First-principles data

Q: What does r²SCAN give for a stack of monoclinic HfO2(010) between TiN(001) electrodes (interface 2) (remark: one small model of the interface)?
A: The areal density of N-Hf bonds from electrode to oxide is 4.7 per nm², the mean length of N-Hf bonds from electrode to oxide is 2.45 Å, the areal density of Ti-O bonds from electrode to oxide is 10.3 per nm² and the mean length of Ti-O bonds from electrode to oxide is 2.12 Å.